Simulation summary

copper(I) chloride [P4/nmm]
functional: optB88-vdW
lowest q = 0 optical phonon frequency ν_opt (minus sign if imaginary): 47.29 cm^-1

YInO3 [R32]
functional: r2SCAN+D3(BJ)
lowest q = 0 optical phonon frequency ν_opt (minus sign if imaginary): 139.6 cm^-1

In4GaN5 [R-3m]
functional: PET-MAD-S 1.6 (machine-learned potential)
lowest q = 0 optical phonon frequency ν_opt (minus sign if imaginary): 73.96 cm^-1

4H-zinc sulfide, (0001) plane strained biaxially by -1.6%
functional: PET-OMat-S+D3(BJ) (machine-learned potential)
lowest q = 0 optical phonon frequency ν_opt (minus sign if imaginary): 54.74 cm^-1

TiSnS4, two-dimensional crystal
functional: DFT (PBE)
lowest q = 0 optical phonon frequency ν_opt (minus sign if imaginary): -131.5 cm^-1

tantalum diselenide [R-3m], keeping the TaS2 lattice
functional: PBE+D3(BJ)
lowest q = 0 optical phonon frequency ν_opt (minus sign if imaginary): 164.0 cm^-1

SnGeSeTe [R3m]
functional: DFT (PBE)
lowest q = 0 optical phonon frequency ν_opt (minus sign if imaginary): 58.03 cm^-1

CuCo7 [P4/mmm]
functional: MACE-MPA-0 (machine-learned potential)
lowest q = 0 optical phonon frequency ν_opt (minus sign if imaginary): 83.67 cm^-1

CdCuAl2 [P-3m1]
functional: DFT (PBEsol)
lowest q = 0 optical phonon frequency ν_opt (minus sign if imaginary): 84.37 cm^-1

InCu7O4 [P2/m]
functional: MACE-MPA-0 (machine-learned potential)
lowest q = 0 optical phonon frequency ν_opt (minus sign if imaginary): 44.81 cm^-1

tetragonal titanium hydride
functional: PET-OMat-S (machine-learned potential)
lowest q = 0 optical phonon frequency ν_opt (minus sign if imaginary): 1065 cm^-1

CsAgGe2Cl6 [P4/mmm]
functional: MACE-MPA-0 (machine-learned potential)
lowest q = 0 optical phonon frequency ν_opt (minus sign if imaginary): -114.5 cm^-1